First-principles data

Task: estimate the r²SCAN+rVV10 result for HfGe4Bi5 (Pm, no. 6).
Answer: net moment 0.00 μB/atom

Q: What does r2SCAN give for MgB2O4 (Pccn, no. 56)?
A: The net moment is 0.00 μB/atom.

Task: estimate the r²SCAN+U result for Zn3VO5 (C2/m).
Answer: net moment 0.00 μB/atom

Q: What does r2SCAN give for Ta2Ru3 (I4/mmm, no. 139) (remark: the magnetic order is undecided)?
A: The net moment is 0.10 μB/atom.

Task: estimate the r²SCAN+rVV10 result for PdTiS2 (P21/m, no. 11).
Answer: net moment 0.00 μB/atom

Task: estimate the r²SCAN+rVV10 result for Rh3SbTe5 (P63/mmc, no. 194).
Answer: net moment 0.00 μB/atom

Q: What does r2SCAN give for Li6Mn2ON2S (P-1, no. 2)?
A: The net moment is 0.00 μB/atom.

Q: What does r²SCAN+rVV10 give for AgC2Sb (Cc, no. 9)?
A: The net moment is 0.00 μB/atom.

Task: estimate the r2SCAN result for CuV4O10 (C2, no. 5) (remark: the magnetic order is undecided).
Answer: net moment 0.07 μB/atom

Task: estimate the r2SCAN result for MnFe2B2 (P4/mbm, no. 127).
Answer: net moment 1.40 μB/atom

Q: What does r²SCAN+rVV10 give for Au4S (R-3m)?
A: The net moment is 0.00 μB/atom.

Q: What does r2SCAN give for Co6PdPt (P-6m2, no. 187)?
A: The net moment is 1.50 μB/atom.

Q: What does HSE06 give for Tl(NO3)3 (R-3c, no. 167)?
A: The net moment is 0.00 μB/atom.

Q: What does r2SCAN give for BaCoZnAs2 (Imma, no. 74)?
A: The net moment is 0.00 μB/atom.

Task: estimate the LDA result for ScTaMn4 (F-43m) (remark: the magnetic order is undecided).
Answer: net moment 0.32 μB/atom

Task: estimate the r²SCAN+rVV10 result for ScVAsSe2 (R-3m).
Answer: net moment 0.00 μB/atom